We ran r²SCAN+rVV10 on a surface Si atom (bonded to 3 Si, and to N of the adsorbate; 1.1 Å below the adsorbate-free surface's top heavy atom) beside intact adsorbed pyridine on bare Si(111) reconstructed 2×2 with adatoms and rest atoms (coverage 0.65 × 10¹⁴ cm⁻²) (remark: the real surface's full reconstruction is left out) and found that its shortest bond length Si-Si is 2.35 Å, its longest bond length Si-Si is 2.37 Å and its bond length Si-N (to the adsorbate) is 1.81 Å. We ran rev-vdW-DF2 on an ordered monolayer of the phosphonic acid C11H25O3P (R-PO(OH)2 → RPO3H* + ½ H2, R = undecyl) on clean Ni(111) single-crystal surface (molecules packed at 3.85 per nm², 1 to a cell) (remark: not checked against measurements) and found that its reaction energy per molecule (from the uncoated surface and the gas, negative if favourable) is -2.19 eV, its reaction energy per area (from the uncoated surface and the gas, negative if favourable) is -8.4 eV/nm² and its work function of the uncoated surface is 5.37 eV. When a Ga atom (bonded to 4 O; 2.49 Å from the defect) at interstitial H (charge -1; as a hydroxyl; nearest metals Ga at 2.3 Å, Ga at 2.5 Å, In at 2.5 Å, In at 3.2 Å and In at 3.2 Å) in amorphous ternary oxide containing indium and gallium in a mole ratio of 1 to 1 is calculated with HSE06 on r²SCAN geometries (remark: such values missed their lab check; a learned potential made the glass; metals trap two of the electrons, and in HSE06 such forms are almost never as stable as charge +1; includes a lasting rearrangement of the glass), the quadrupole coupling C_Q of ⁷¹Ga is 20.2 MHz. We ran HSE06+rVV10 on r²SCAN+rVV10 geometries on isolated Zr atom on defective free-standing ML 1T-PtS$_{2}$ (one V_S, upper S sublayer) (remark: the same calculation in r2SCAN+rVV10 missed its lab check; at its deepest site the atom has taken the place of one Pt, which it pushed off; a lower state that displaces an atom of the sheet isn't counted) and found that its binding energy (at its deepest site, against the free atom, positive if bound) is 7.95 eV and its energy relative to an adatom on the pristine sheet (at its deepest site) is -2.09 eV.